* α-cristobalite SiO2(101) with 4.9 single silanols per nm², band of the O-H stretch of OH bonded to Hf (the lower in wavenumber of 2 such; one mode per cell) at the reacting site before the step O-HfCl(OH)2* + H2O → O-Hf(OH)3* + HCl (earlier: HfCl4 binds at O-H and loses Cl as HCl, then H2O replaces the grafted group's Cl with OH, releasing HCl (twice)), 1.6 nm² cell: DFT (PBEsol) mean length of the stretching bonds 0.973 Å
* β-phase Si3N4 (0001) surface with areal densities of 6.0 NH2/nm² and 6.0 NH/nm², band of the Si-Cl stretch of Cl bonded to Si (one mode per cell) at the reacting site after the step N-H* + SiMe3Cl → N-SiMe2Cl* + CH4, 1.5 nm² surface cell: rev-vdW-DF2 (remark: the product may have lower forms) mean length of the stretching bonds 2.122 Å